First-principles data

V2In [Cmcm] by r2SCAN meta-GGA -> density of states within about 0.2 eV of the Fermi level 0.930 states/eV per atom
MoSnPtS6 [P3m1, #156], in the unit cell of PtSnMoSe6 by MS-PBEl -> density of states within about 0.2 eV of the Fermi level 0.304 states/eV per atom
TaC [P63/mmc, #194], from an initial WZ structure by DFT-LDA -> density of states within about 0.2 eV of the Fermi level 0.408 states/eV per atom, mean Fermi velocity 6.447 10⁵ m/s, energy relative to the rocksalt structure 232.0 meV/atom
NbHf2Se2Te4 [P3m1, #156], (0001)-plane biaxial strain: +3% by revTPSS -> density of states within about 0.2 eV of the Fermi level 0.424 states/eV per atom
Al2CrNb3C2 [P3m1, #156] by DFT (PBEsol) -> density of states within about 0.2 eV of the Fermi level 0.436 states/eV per atom, shear modulus (Hill average) 122.3 GPa, Young's modulus (Hill average) 301.1 GPa, elastic constant C11 335.9 GPa, elastic constant C12 97.80 GPa, elastic constant C13 126.5 GPa
Ni2Pt2CoFe [P-6m2, #187], under 2 GPa by DFT (PBEsol) -> density of states within about 0.2 eV of the Fermi level 0.846 states/eV per atom, spin polarisation near the Fermi level -64.99 %, largest spin moment on one atom 2.864 μB
beta-Nb2C [P-31m, #162], strained +1.12% in shear between [11-20] and [1-100] by MS2 -> density of states within about 0.2 eV of the Fermi level 0.419 states/eV per atom
InAuNi2 [F-43m, #216] by DFT-LDA -> density of states within about 0.2 eV of the Fermi level 0.591 states/eV per atom, mean Fermi velocity 5.805 10⁵ m/s
Al6Ga2Mn [P-62m, #189] by BLYP (remark: doubtful) -> density of states within about 0.2 eV of the Fermi level 0.314 states/eV per atom
Ni3CoGe2 [P4mm, #99] by DFT (PBEsol) -> density of states within about 0.2 eV of the Fermi level 0.658 states/eV per atom
AgPtIr2Mo4 [Pmm2, #25], (001)-plane biaxial strain: +1.5% by optB88-vdW -> density of states within about 0.2 eV of the Fermi level 0.606 states/eV per atom
white tin (Sn), strained +6.75% in shear between [110] and [001] by revTPSS -> density of states within about 0.2 eV of the Fermi level 0.475 states/eV per atom, mean Fermi velocity 12.72 10⁵ m/s, energy relative to the unstrained cell 7.652 meV/atom, shear stress 1.390 GPa